Calculated properties

α-cadmium diphosphide, ε_biax = +2.4% in the (001) plane, all other strains zero by PET-OMat-S (machine-learned potential) → energy relative to the unstrained structure 10.26 meV per atom, average in-plane stress (tensile positive) 2.674 GPa
zinc-blende GaN in F-43m, -2.4% biaxial strain in the (001) plane by CHGNet 0.3.0 (machine-learned potential) → energy relative to the unstrained structure 8.681 meV per atom, average in-plane stress (tensile positive) -4.774 GPa
W4S3Se5 in P3m1, +2.4% biaxial strain parallel to (0001) by r2SCAN+D3(BJ) → energy relative to the unstrained structure 17.84 meV per atom, average in-plane stress (tensile positive) 5.876 GPa
MnAgZnIn in P4mm, -2.25% uniaxial strain parallel to [110] by AM05 (remark: doubtful) → energy relative to the unstrained structure 2.082 meV per atom
Mg5S3SeTe in Imm2, +2.25% shear, axes [100] and [010] by DFT-PBEsol → energy relative to the unstrained structure 0.424 meV per atom, shearing stress (τ) 0.240 GPa
MgAg2TiSe4 in I-4, +0.75% shear, axes [110] and [001] by DFT (r2SCAN) → energy relative to the unstrained structure 0.060 meV per atom, shearing stress (τ) 0.098 GPa
MgAgCl3 in R-3, ε_biax = +4.5% in the (0001) plane, all other strains zero by r2SCAN+D3(BJ)-ATM → energy relative to the unstrained structure 24.22 meV per atom, average in-plane stress (tensile positive) 2.941 GPa
3R-YCuO2, +2% [11-20] uniaxial strain, lateral dimensions fixed by r2SCAN+D3(BJ) → energy relative to the unstrained structure 3.575 meV per atom, tension-positive uniaxial stress 3.717 GPa
Pt3Au2 in R-3m, +4.5% shear, axes [11-20] and [0001] by EAM (force field) → energy relative to the unstrained structure 4.348 meV per atom, shearing stress (τ) 1.808 GPa
Mo2SSe2Te in R3m, +2.4% biaxial strain parallel to (0001) by r2SCAN+D3(BJ)-ATM → energy relative to the unstrained structure 15.61 meV per atom, average in-plane stress (tensile positive) 4.775 GPa
calcium peroxide in C2/c, -3% biaxial strain parallel to (001) by DFT-PBEsol → energy relative to the unstrained structure 15.14 meV per atom, average in-plane stress (tensile positive) -6.545 GPa
ZnAlAsS in R3m, -1.2% biaxial strain parallel to (0001) by MACE-MPA-0 (machine-learned potential) → energy relative to the unstrained structure 2.831 meV per atom, average in-plane stress (tensile positive) -1.746 GPa
chalcopyrite zinc tin arsenide in I-42d, +1% biaxial strain parallel to (001) by PET-MAD-S 1.6 (machine-learned potential) → energy relative to the unstrained structure 1.307 meV per atom, average in-plane stress (tensile positive) 0.816 GPa
InNiF6 in R-3, -1.5% uniaxial strain along [0001] by DFT-PBEsol (remark: doubtful) → energy relative to the unstrained structure 0.502 meV per atom, tension-positive uniaxial stress -0.865 GPa
ZnO in F-43m, +4.5% uniaxial strain along [001], other dimensions held by PET-OMat-S (machine-learned potential) → energy relative to the unstrained structure 12.18 meV per atom, tension-positive uniaxial stress 6.864 GPa
ε-InSe in P-6m2, +1% uniaxial strain along [11-20] by rVV10 → energy relative to the unstrained structure 0.464 meV per atom, tension-positive uniaxial stress 0.484 GPa
germanium disulfide in Fdd2, +0.8% uniaxial strain parallel to [010] by DFT-PBEsol → energy relative to the unstrained structure 0.260 meV per atom, tension-positive uniaxial stress 0.385 GPa
Y6WO12 in R-3, -2.4% uniaxial strain along [0001] by DFT (r2SCAN) → energy relative to the unstrained structure 5.757 meV per atom, tension-positive uniaxial stress -5.785 GPa
8H-SiC in P63mc, +0.5% biaxial strain in the (0001) plane by DFT (r2SCAN) → energy relative to the unstrained structure 0.957 meV per atom, average in-plane stress (tensile positive) 3.056 GPa
PbSn5Se6 in C2/m, +1.2% shear, axes [001] and [010] by DFT (r2SCAN) → energy relative to the unstrained structure 0.396 meV per atom, shearing stress (τ) 0.386 GPa
HfTiN2S in I4mm, +1% biaxial strain parallel to (001) by MS0 → energy relative to the unstrained structure 2.271 meV per atom, average in-plane stress (tensile positive) 2.204 GPa
NaAlAsH in P6_3mc, +2% uniaxial strain parallel to [11-20] by PET-OMAD-S (machine-learned potential) → energy relative to the unstrained structure 1.869 meV per atom, tension-positive uniaxial stress 1.645 GPa
titanium orthosilicate in I-4, ε_biax = +3% in the (001) plane, all other strains zero by MACE-MPA-0 (machine-learned potential) (remark: doubtful: the cell's symmetry or starting geometry may have kept it from a lower structure) → energy relative to the unstrained structure 7.047 meV per atom, average in-plane stress (tensile positive) -2.168 GPa
scandium(III) sulfide in R-3c, ε_biax = +1.6% in the (11-20) plane, all other strains zero by DFT (r2SCAN) → energy relative to the unstrained structure 6.537 meV per atom, average in-plane stress (tensile positive) 2.981 GPa
SnGe5N8 in F-43m, +0.8% biaxial strain parallel to (001) by BEEF-vdW → energy relative to the unstrained structure 1.154 meV per atom, average in-plane stress (tensile positive) 2.281 GPa
Sn2GeSi5 in P3m1, -0.8% biaxial strain in the (0001) plane by DFT-PBEsol → energy relative to the unstrained structure 1.603 meV per atom, average in-plane stress (tensile positive) -1.314 GPa
CsKIn2O2 in Cm, +2.4% shear, axes [001] and [010] by DFT (r2SCAN) → energy relative to the unstrained structure 0.811 meV per atom, shearing stress (τ) 0.418 GPa
lithium hydrogen selenide in Cc, +1.6% [001] uniaxial strain, lateral dimensions fixed by PET-OMat-S (machine-learned potential) (remark: doubtful: a control may not isolate what it is meant to, or may not be quite as described) → energy relative to the unstrained structure 0.509 meV per atom, tension-positive uniaxial stress 0.498 GPa
B3 beryllium telluride, +2.4% biaxial strain parallel to (110) by vdW-DF3-opt1 → energy relative to the unstrained structure 10.02 meV per atom, average in-plane stress (tensile positive) 3.059 GPa
LiTlZrF6 in P312, -3% biaxial strain parallel to (0001) by AM05 → energy relative to the unstrained structure 4.835 meV per atom, average in-plane stress (tensile positive) -1.546 GPa
spinel CdIn2O4 in Fd-3m, +2.4% biaxial strain in the (111) plane by PBEsol+D3(BJ) → energy relative to the unstrained structure 11.21 meV per atom, average in-plane stress (tensile positive) 5.186 GPa
MoW3O12 in Pm, +1.6% biaxial strain parallel to (001) by DFT-PBEsol → energy relative to the unstrained structure 6.566 meV per atom, average in-plane stress (tensile positive) 4.619 GPa